Calculated properties

Q: What does B2GP-PLYP-D3(BJ)//ωB97X-D3(BJ) give for gaseous CuI2 (name: copper diiodide) (remark: not checked against measurements; the double hybrid and the other functionals disagree; probably a little low, as the bonds to iodine come out too short)?
A: The vertical electron affinity is 5.01 eV.